We ran r²SCAN with HSE06 band edges on Sm on Ag's site in Ag10Si4O13 (P-1) (site 2i at 0.21 0.17 0.56, in equilibrium with the phases into which the crystal would decompose) (remark: further charges may be stable) and found that its E_form (E_F at midgap) is 1.29 eV. When a magnesium-on-tin antisite defect (Mg_{Sn}) in silver magnesium tin sulfide (Ag2MgSnS4) (P-42m, no. 111) (at the allowed chemical potentials that minimize its formation energy) is calculated with r²SCAN with HSE06 band edges (remark: further charges may be stable), the E_form (E_F at midgap) is 1.47 eV. When a lithium substitutional on beryllium (Li_{Be}) in copper beryllium gallium selenide (CuBeGaSe3) (Cm, no. 8) (at the allowed chemical potentials that minimize its formation energy) is calculated with r²SCAN with HSE06 band edges (remark: further charges may be stable), the E_form (E_F at midgap) is -0.24 eV. We ran r²SCAN+rVV10 with HSE06 band edges on a magnesium substitutional on gallium (Mg_{Ga}) in ordered GaSb0.25As0.75 (P-43m, no. 215) (at the allowed chemical potentials that minimize its formation energy) and found that its E_form (E_F at midgap) is 0.62 eV.